formula	space group	case	functional	remark	result
barium bismuth telluride (BaBi$_{2}$Te$_{4}$)	-	sheet	r2SCAN	-	unit-cell parameter a 4.552 Å; nearest-neighbor distance averaged over all atoms 3.205 Å; vertical distance between the top and bottom atoms 11.74 Å
tetragonal potassium tantalum oxide (K$_{3}$TaO$_{8}$)	I$\bar{4}$2m	-	HSE06@PBE	-	calculated E$_{g}$^dir 5.676 eV
W3TaS4Se4	P-6m2	on the lattice of W3VS4Se4	PBE	doubtful	N(E) within ~0.4 eV of E$_{F}$ 0.212 states/eV per atom
hexagonal tantalum molybdenum nitride (TaMoN$_{2}$)	P$\bar{6}$m2	-	PBE	-	calculated density 12.05 g/cm^3; nearest-neighbor distance averaged over all atoms 2.199 Å; unit-cell parameter a 2.918 Å; unit-cell parameter c 11.40 Å; mean Ta-site bond distance (CN = 6) 2.224 Å